[r2SCAN ΔSCF on r2SCAN+rVV10 geometries] F/a-Al2O3 at 7.2 F atoms nm⁻², O atom (bonded to C, and to Al of the surface) of intact adsorbed CO2, coverage = 0.90/nm2 (remark: its lab check passed, but had no case like this; one small patch, and a learned potential made the glass; the surface is metastable, as it has a lower form): O 1s core-level binding energy (CLBE, from the surface's pre-adsorption vacuum level, aligned to one measured peak) = 542.54 eV, O 1s core-level shift with respect to the substrate line = 4.82 eV, initial-state contribution to the substrate-referenced oxygen 1s binding-energy shift = 3.38 eV, O 1s final-state shift vs. the substrate line = 1.44 eV
[PBEsol on HSE06 geometries] amorphous Al2O3 on amorphous InGaZn4O7, model's only O atom bonded to two Zn and one Al in the amorphous Al2O3 in a stack (remark: atoms' shifts narrowly missed their lab check; one small model of the interface): initial-state O 1s chemical shift referenced to the mean peak position inside the amorphous Al2O3 layer = -0.43 eV
[r2SCAN with half a core hole] amorphous In-Ga-Zn-O (In:Ga:Zn = 2:3:1), O atom (neighbours Ga at 1.85 Å (which has 4 O), Ga at 1.95 Å (5 O), Ga at 1.96 Å (4 O)), pristine structure from quench run 3, 1 eV line broadening, absolute energy scale set by the measured peak of ZnO (remark: not checked against measurements; a learned potential made the glass): O K-edge XAS peak cross-section (1st of 4 peaks) = 1.14 Mb, σ_peak (O K-edge, 2nd of 4 peaks) = 0.97 Mb, O K-edge absorption cross section at the 3rd of 4 peaks = 0.94 Mb, σ_peak (O K-edge, peak 4 of 4) = 0.45 Mb
[ωB97X-D3(BJ)] the reactant complex of the gas-phase protolysis Co(tmeda)Cl2 + (CH3)2NNH2 → Co(CH3N(CH3)NH)(tmeda)Cl + HCl, quartet; tmeda: tetramethylethylenediamine: interatomic distance R(Co-Cl) for the bond cleaved during the reaction = 2.30 Å, MBO(Co–Cl) for the bond broken during the reaction = 0.71, interatomic distance R(H-N) for the bond cleaved during the reaction = 1.02 Å, MBO(H–N) for the bond broken during the reaction = 0.97, distance between the Co and N atoms that become bonded in the reaction = 2.27 Å, Mayer bond order for the cobalt–nitrogen bond established in the course of the reaction = 0.30